First-principles data

At the r2SCAN+U level, Ni5FeO4(BO3)2 (Pmc2_1) shows a valence-band separation Ev1 − Ev2 within the VBM spin channel of 0.02 eV.

At the r2SCAN+U level, Ca2MnTiO6 (P2_1/c) shows a valence-band separation Ev1 − Ev2 within the VBM spin channel of 0.00 eV.